DFT results

Calculations on the (0 0 1) facet of clausthalite (lead selenide) (15.3 Å thick) with SCAN (remark: doubtful: it includes the strain energy of another functional's geometry) yield a surface energy per unit area of 0.3 J m⁻².
Calculations on intermetallic TiAu4 (0 0 1) (I4/m, tetragonal) (7.9 Å thick) with GGA-PBE (remark: doubtful: it includes the strain energy of another functional's geometry) yield a surface energy per unit area of 1.3 J m⁻².
With GGA-PBE, we obtain for the (110) surface of B2 IrAl (Pm-3m) (8.5 Å film) (remark: doubtful: it includes the strain energy of another functional's geometry) a surface energy per unit area of 1.8 J m⁻².
With MACE-MPA-0 (machine-learned potential), we obtain for ordered CdS0.75Te0.25 (11-20) (R-3m, rhombohedral) (5.8 Å thick) a surface energy per unit area of 0.5 J m⁻².
Calculations on rock-salt cesium chloride (1 1 0) (Fm-3m, cubic) (9.7 Å thick) with PET-MAD-S 1.6 (machine-learned potential) yield a surface energy per unit area of 0.2 J m⁻².
With r2SCAN meta-GGA, we obtain for intermetallic RuAl2 (1 0 0) (I4/mmm, tetragonal) (6.2 Å thick) a surface energy per unit area of 2.7 J m⁻².
With MACE-MPA-0 (machine-learned potential), we obtain for the (110) surface of fluorite-type LaH2 (Fm-3m) (7.9 Å film) a surface energy per unit area of 0.8 J m⁻².
With r2SCAN meta-GGA, we obtain for the (100) surface of rutile GeO2 (P42/mnm) (11.1 Å film) (remark: doubtful: it includes the strain energy of another functional's geometry) a surface energy per unit area of 1.2 J m⁻².
With rigid-ion Morse (force field), we obtain for the (0 0 1) facet of Mg2ZnO3 (magnesium zinc oxide) (C2/m, monoclinic) (17.0 Å thick) a surface energy per unit area of 1.6 J m⁻².
Calculations on TiGeSi (1 0 0) (Fdd2, orthorhombic) (3.7 Å thick) with BLYP (remark: doubtful: it includes the strain energy of another functional's geometry) yield a surface energy per unit area of 0.9 J m⁻².
With r2SCAN meta-GGA, we obtain for fcc titanium (1 1 0) (8.6 Å thick) a surface energy per unit area of 2.0 J m⁻². In the lab, Ti (P63/mmc) shows a mean surface energy of 1.7 J/m².
With DFT-LDA, we obtain for BiSb3S2Te4 (0 1 0) (Cm, monoclinic) (6.3 Å thick) (remark: doubtful: the cells may differ in a second way, such as a distortion that only some of them made, so their differences needn't come from the stated change) a surface energy per unit area of 0.5 J m⁻².
Calculations on the (1 0 0) facet of TiSiO4 (titanium orthosilicate) (Pmn21, orthorhombic) (4.2 Å thick) with GGA-PBEsol yield a surface energy per unit area of 2.1 J m⁻².
Calculations on wurtzite indium phosphide (11-20) (P63mc, hexagonal) (10.4 Å thick) with PBEsol+D3 (remark: doubtful: it includes the strain energy of another functional's geometry) yield a surface energy per unit area of 0.7 J m⁻². Experiment gives InP (F-43m) a surface energy of 0.86 J/m² (single crystal, (110) face, indentation bend fracture).
With PET-OMAD-S (machine-learned potential), we obtain for the (100) surface of HfTiN2 (P4/nmm) (4.7 Å film) a surface energy per unit area of 3.0 J m⁻².
With PET-OMat-S (machine-learned potential), we obtain for intermetallic VRh2Sn (1 0 0) (I4/mmm, tetragonal) (6.0 Å thick) a surface energy per unit area of 1.7 J m⁻².
Calculations on ferroelectric orthorhombic hafnium oxide (1 0 0) (5.2 Å thick) with GGA-PBE (remark: doubtful: it includes the strain energy of another functional's geometry) yield a surface energy per unit area of 1.2 J m⁻².
With PW91, we obtain for L21 TiCo2Mn (1 1 0) (8.3 Å thick) (remark: doubtful: it includes the strain energy of another functional's geometry) a surface energy per unit area of 2.2 J m⁻².
Calculations on the (1 1 0) facet of HfSiO4 (hafnium silicate) (F-43m, cubic) (8.7 Å thick) with r2SCAN meta-GGA (remark: doubtful: it includes the strain energy of another functional's geometry) yield a surface energy per unit area of 1.7 J m⁻².
With GGA-PBEsol, we obtain for antifluorite magnesium germanide (3 1 1) (Fm-3m, cubic) (9.6 Å thick) a surface energy per unit area of 1.2 J m⁻².
With GGA-PBE, we obtain for the (10-11) facet of PtAs2 (platinum diarsenide) (P-3m1, trigonal) (7.8 Å thick) a surface energy per unit area of 0.6 J m⁻².
With PET-MAD-S 1.6 (machine-learned potential), we obtain for ordered In0.5Ga0.5As0.75Sb0.25 (11-20) (R3m, rhombohedral) (6.4 Å thick) a surface energy per unit area of 0.6 J m⁻².
Calculations on ordered Ga0.5Al0.5N (11-20) (P3m1, trigonal) (4.7 Å thick) with GGA-PBEsol yield a surface energy per unit area of 2.2 J m⁻².
Calculations on the (001) surface of Ta2WSi6 (C222) (6.6 Å film) with GGA-PBE yield a surface energy per unit area of 2.2 J m⁻².